Calculated properties

DD-RSH-CAM with spin-orbit coupling gives orthorhombic Ba2Sr2CaB3O9Cl in C222_1 a calculated VBM–CBM gap of 7.80 eV.

r2SCAN+rVV10 gives trigonal Rh2TeO6 in P-31m an incompressibility of 83 GPa.

r2SCAN+rVV10 gives Bi2TeS2 in Pnma a formation enthalpy of -0.35 eV/atom.

HSE06 gives triclinic ThLaCaB3N6 in P-1 a calculated direct band gap of 3.54 eV.

HSE06 predicts that KP3I4 in P-1 has a calculated VBM–CBM gap of 2.37 eV.

r²SCAN gives YV5Co3 in Pmmm a formation enthalpy of -0.11 eV/atom.

r2SCAN+rVV10 predicts that monoclinic Ga3S7 in P2_1 has a volumetric mass density of 3.00 g/cm3, an energy relative to competing phases of 42 meV atom⁻¹ and a cohesive energy per atom of 3.63 eV/atom.

GGA-PBEsol predicts that hexagonal Al2Co3Y in P6/mmm has a shear modulus of elasticity of 79 GPa and a Young modulus of 199 GPa.

r2SCAN+U predicts that the rhombohedral NiHgO2 (01-12) surface in R-3m has an ionisation energy of 5.27 eV.

r2SCAN+rVV10 gives monoclinic GaBi3Te6 in C2/m a net magnetic moment μ of 0.00 μ_B/atom.

HSE06 predicts that monoclinic AgH2F3 in C2/c has a calculated VBM–CBM gap of 4.32 eV.

r²SCAN predicts that TiIr3O8 in Immm has an incompressibility of 281 GPa.

r²SCAN predicts that BaCoTe3 in P21/c has a formation enthalpy of -0.91 eV/atom.

r²SCAN predicts that orthorhombic Ni6SiB in Pmc2_1 has a shear modulus of elasticity of 67 GPa and a Young modulus of 183 GPa.

r2SCAN+rVV10 predicts that triclinic GaHF4 in P-1 has a calculated direct band gap of 6.10 eV.

r2SCAN, contact part predicts that cubic Be32Co5Fe10Sc in F-43m (element: Fe) has a contact contribution to the magnetic hyperfine field at the Fe site of 10.7 T.

r²SCAN gives Cu4MoO5 in Cm (no spin) a volume per atom of 13.3 Å^3/atom.

HSE06 gives tetragonal V2AlO4 in I-4m2 a calculated VBM–CBM gap of 0.89 eV.

HSE06 predicts that monoclinic YScB2O6 in C2 has a calculated VBM–CBM gap of 5.90 eV.

r2SCAN+U gives CaFe3Ti4O12 in Im-3 (remark: the magnetic order is undecided) a net magnetic moment μ of 0.60 μ_B/atom.

HSE06 predicts that tetragonal ReTa4Ba3O15 in P4/mbm has a calculated VBM–CBM gap of 0.00 eV.

optB88-vdW gives cubic GaFeMnTi in F-43m a calculated VBM–CBM gap of 0.00 eV.

r²SCAN predicts that monoclinic MgB2C3 in C2/c has a volume per atom of 9.7 Å^3/atom.

r2SCAN+DMFT at 300 K with a fixed double counting, paramagnetic gives orthorhombic PbFe5Y12 in Immm (double counting: fixed, bands: r2scan, kelvin: 300) a gap in the paramagnetic DMFT spectral function of 0.0 eV, a max. long-lived local moment mz (DMFT, PM phase) of 0.61 Bohr magnetons and a maximum DMFT instantaneous local moment √⟨m_z²⟩ of 1.88 Bohr magnetons.

r²SCAN predicts that trigonal Tc7Nb11O52 in P3 has a volume per atom of 17.4 Å^3/atom.

r2SCANh predicts that BaZrSe3 in Pnma has a volume per atom of 27.9 Å^3/atom.

r2SCAN+rVV10 gives AuSbS3 in P21/m a formation enthalpy of -0.17 eV/atom.

r²SCAN predicts that Li5Al2CrNb2O10 in R-3m has a calculated VBM–CBM gap of 2.03 eV.

GGA-PBEsol gives tetragonal Cr2ThGe2 in I4/mmm a largest atom-resolved magnetic moment of 2.32 Bohr magnetons, a saturation magnetisation μ_0M_s of 0.00 T, a magnitude of the spin polarisation P at the Fermi energy of 0.00 % and a FM stabilisation energy against the most favourable competing order of -168 meV per magnetic atom.

r²SCAN predicts that Ga4AlAs5 in R3m has a volume per atom of 22.8 Å^3/atom.

r²SCAN predicts that the (015) surface of BiThPaO6 in Imm2 has a surface energy γ of 0.92 J/m2.

r2SCAN+U predicts that monoclinic VMgBaF6 in P2_1 has a volume per atom of 13.8 Å^3/atom.